DFT results

We ran DFT-r2SCAN on delta-strontium metasilicate and found that its main Raman peak position is 636 cm-1, its area percentage of the strongest Raman peak is 24, its scattering efficiency of the most intense Raman band is 26 ×10⁻⁹ per cm per sr, its Raman scattering efficiency integrated over the whole spectrum is 110 ×10⁻⁹ per cm per sr and its average high-frequency dielectric constant ε∞ is 2.73.